With DFT (r2SCAN), we obtain for K₂CdIn₇ in P-4m2, No. 115 an E_form of -0.23 eV per atom. With DFT (r2SCAN), we obtain for Zr₂AlSi₂ in Immm, No. 71 an E_form of -0.79 eV per atom. With r2SCAN+U, we obtain for CuV5O12 in C2 an E_form of -2.21 eV per atom. Calculations on Ta2GaSb3 in P-4m2 with DFT (r2SCAN) yield an E_form of -0.14 eV per atom. Calculations on Na₃CaFeO₄ in P-1, No. 2 with r2SCAN+U yield an E_form of -2.01 eV per atom. Calculations on YSc₃O₆ in P2₁/m, No. 11 with r2SCAN+rVV10 yield an E_form of -3.89 eV per atom. Calculations on LaTeF in P6₃/mmc, No. 194 with DFT (r2SCAN) yield an E_form of -3.07 eV per atom. With DFT (r2SCAN), we obtain for apatite-type Ba₁₀(PO₄)₆S an E_form of -3.10 eV per atom.